Simulation summary

| Formula | Space group | System | Theory | Remark | Isotropic ¹⁰¹Ru hyperfine coupling a [MHz] | Axial ¹⁰¹Ru hyperfine coupling b (A∥ = a + 2b) [MHz] |
|---|---|---|---|---|---|---|
| tetragonal strontium titanium oxide | I4/mcm | Ru on the Ti site (Ru_Ti), charge -1, spin 1/2, about C4h symmetry, nucleus: Ru with 6 O at 1.99 to 2.03 Å, part of the defect and with the most spin | r2SCAN on HSE06 geometries | transition-metal guests' couplings missed their lab check; some of the distortion may be the host's own; the orbital term is left out, and may be large | 82.7 | 30.7 |